At the r2SCAN+rVV10//rev-vdW-DF2 level, Ir(211): CCCC* → 2 C2* (remark: the same calculation in rev-vdW-DF2 missed its lab check) shows a reaction barrier measured from the adsorbed reactant of 0.72 eV.
According to optB88-vdW//rev-vdW-DF2, the reaction CH3* → CH2* + H* on Si/Ti-terminated C54-TiSi2(131) (axes a < b < c) (remark: the same calculation in rev-vdW-DF2 missed its lab check) has a reaction barrier measured from the adsorbed reactant of 0.83 eV.
According to rev-vdW-DF2, the reaction Ni(EtCp)* → Ni(cyclo[C(CHCH3)CHCHCHCH])* + H* on Si-terminated NiSi2(111) (remark: this method missed its lab check) has a reaction barrier measured from the adsorbed reactant of 0.93 eV.
According to rev-vdW-DF2, the surface reaction SiCl2N(CH3)2* → SiClN(CH3)2* + Cl* on the Si-terminated IrSi(011) surface (axes b < a < c) (remark: this method missed its lab check) has a reaction barrier measured from the adsorbed reactant of 0.28 eV.